| Formula | Space group | Theory | Calculated min. direct gap [eV] |
|---|---|---|---|
| RhS14Ti3V4 | P1 | HSE06 hybrid DFT | 0.78 |